compound  symmetry  method  C_abs/V of a small sphere in water (400–700 nm) [μm²/μm³]  C_abs/V of a small sphere in water (700–1350 nm) [μm²/μm³]
Ti3MoZn  Cmcm  r²SCAN  11  3.4
Mg4AgGa2  #65  r²SCAN  12  4.0